Calculated properties

Within rev-vdW-DF2, GaTe in R-3m (-1.5% uniaxial strain along [11-20]) (remark: doubtful: the gap is so narrow that the bands may be crossed or inverted) is found to have a calculated VBM–CBM gap of 0.10 eV. Experiment gives unstrained GaTe (layered, C2/m) a band gap of 1.66 eV (300 K).

C3NbZr2 in No. 139 was studied in WC, where its calculated VBM–CBM gap equals 0.00 eV.